- In-Zn-O in the amorphous phase (In:Zn at. ratio 1:5), O atom (bonded to 4 Zn; 3.51 Å from the defect) at an O vacancy (charge 0; the missing O was bonded to 4 Zn; nearest metals Zn at 1.7 Å, Zn at 1.9 Å, Zn at 2.1 Å, Zn at 2.8 Å and Zn at 2.9 Å): r2SCAN meta-GGA (remark: such values missed their lab check; a learned potential made the glass; it may ionize in a larger cell; the sign means little, as η is near 1) ¹⁷O quadrupole coupling C_Q (eQV_zz/h) 2.23 MHz, quadrupolar asymmetry parameter η_Q 0.96